PdCrO₄ in Cmmm, ↑↑↓ | PBEsol | lattice constant a: 6.260 Å | lattice constant b: 6.325 Å | lattice constant c: 2.994 Å | density: 6.230 g/cm³ | mean distance to the nearest neighbour: 1.878 Å
CoGe2 in P42/mnm, +3% biaxial strain in the (001) plane, other dimensions held | PBEsol | density of states within about 0.2 eV of the Fermi level: 0.586 states/eV per atom | energy relative to the unstrained cell: 25.51 meV/atom | mean in-plane stress, positive in tension: 7.740 GPa
Y₆Si₂PTe₃ in C2/m | SOGGA | density of states within about 0.4 eV of the Fermi level: 0.255 states/eV per atom
FeIr4Si2 in R-3m | LDA | magnetic moment: 0.47 μB/atom
H₃CdSBr₃ in P1, same cell size and shape as H₃CdSI₃ | rev-vdW-DF2 (remark: doubtful) | hole mass (harmonic mean over directions): 1.838 m_e
HfTi2Se6 in C2/m | LDA (remark: doubtful: it includes the strain energy of another functional's geometry) | formation energy: -1.23 eV/atom
TaMo₂B₂ in P4/mbm | HSE06 | calculated band gap: 0.00 eV
TaNbRu₄Co₂ in Pmm2 | PBEsol | density of states within about 0.2 eV of the Fermi level: 1.094 states/eV per atom
Al₂BN₂Sb in P3m1 | r2SCAN+rVV10 | lattice constant a: 3.134 Å | lattice constant c: 18.78 Å | density: 4.461 g/cm³ | mean distance to the nearest neighbour: 1.901 Å
WAlSe₄ in C2/m | r2SCAN | reflectance at 589 nm: 41.35 % | extinction coefficient at 589 nm: 2.109 | refractive index at 193 nm: 2.017 | extinction coefficient at 193 nm: 2.023
hcp lutecium, +1.5% uniaxial deformation along [112̄0], cell otherwise fixed | HSE06 | lowest optical phonon at the zone centre (negative if imaginary): 65.11 cm⁻¹
CaAg₂SnSe₄ in I4̄2m | HSE06 | calculated smallest direct gap: 1.569 eV